Computed values

Crystal; System; Method; Site-projected magnetic moment of the O (atomic spheres) at 64.09 fs [μ_B]; Site-projected magnetic moment of the O (atomic spheres) at 81.71 fs [μ_B]
bare bixbyite In2O3(111); recoil ejection of O from the surface, single trajectory, O bonded to 4 In atoms of the slab and 1.36 Å lower than the highest atom, given 7.58 eV of kinetic energy along the outward normal, 1.78 nm² supercell, T = 0 K; r²SCAN molecular dynamics; 1.38; 1.46